According to SG4, InGa3P2Sb2 [C2] has an E$_{form}$ of -0.15 eV per atom. According to WC, NbNi$_2$ [No. 71] (remark: doubtful: it includes the strain energy of another functional's geometry) has an E$_{form}$ of -0.25 eV per atom. According to r2SCAN meta-GGA, ScGa3Se4Te2 [C2] has an E$_{form}$ of -0.63 eV per atom. At the MACE-MPA-0 (machine-learned potential) level, Y$_2$C [No. 194] shows an E$_{form}$ of -0.30 eV per atom. According to PET-MAD-S 1.6 (machine-learned potential), CsNa$_2$Sb [No. 166] has an E$_{form}$ of -0.55 eV per atom. At the OFR2 level, GeTa$_3$C$_3$Sn [No. 38] (remark: doubtful: it includes the strain energy of another functional's geometry) shows an E$_{form}$ of 0.29 eV per atom. At the MACE-MPA-0 (machine-learned potential) level, YZrSnC [No. 186] shows an E$_{form}$ of -0.67 eV per atom. According to SCAN, CaNiCN [No. 129] has an E$_{form}$ of -0.62 eV per atom. According to DFT-LDA, Ga$_5$N$_2$P$_2$As [No. 44] (remark: doubtful: it includes the strain energy of another functional's geometry) has an E$_{form}$ of -0.33 eV per atom. At the DFT-LDA level, LaTiAlGe$_2$ [No. 119] shows an E$_{form}$ of -0.67 eV per atom. According to DFT-LDA, ordered ZrS$_{0.5}$Se$_{1.5}$ [No. 164] has an E$_{form}$ of -1.43 eV per atom. At the SevenNet-l3i5 (machine-learned potential) level, CaPbHfZrO$_6$ [No. 8] shows an E$_{form}$ of -2.90 eV per atom. According to r2SCAN meta-GGA, CaRu$_3$B$_2$ [No. 191] has an E$_{form}$ of -0.29 eV per atom. According to r2SCAN meta-GGA, Ti$_2$PdAgAl$_2$ [No. 187] has an E$_{form}$ of -0.42 eV per atom. According to r2SCAN meta-GGA, Ca$_2$Bi$_2$O$_7$ [No. 2] has an E$_{form}$ of -1.72 eV per atom. According to r2SCAN meta-GGA, Co$_3$Cd$_2$B$_2$ [No. 65] has an E$_{form}$ of 0.04 eV per atom. At the LAK level, Zr$_2$CO [No. 166] (remark: doubtful: it includes the strain energy of another functional's geometry) shows an E$_{form}$ of -1.93 eV per atom. According to r2SCAN meta-GGA, Zr4AuZn3 [P4/mmm] has an E$_{form}$ of -0.36 eV per atom. According to r2SCAN-L, Ti$_2$Ru$_3$P$_2$ [No. 160] has an E$_{form}$ of -0.69 eV per atom. At the r2SCAN+D3(BJ) level, CIn$_4$Cl$_6$O [No. 160] shows an E$_{form}$ of -0.94 eV per atom. At the DFT (PBEsol) level, V$_2$WTa$_2$ [No. 166] shows an E$_{form}$ of 0.02 eV per atom. At the SCAN+rVV10 level, Ba$_4$H$_4$AtCl$_3$ [No. 107] shows an E$_{form}$ of -1.74 eV per atom. At the r2SCAN+D3(BJ) level, Ba$_2$TiOS$_3$ [No. 71] shows an E$_{form}$ of -2.47 eV per atom. According to r2SCAN+rVV10, MgAl$_2$Se$_4$ [No. 166] has an E$_{form}$ of -1.13 eV per atom.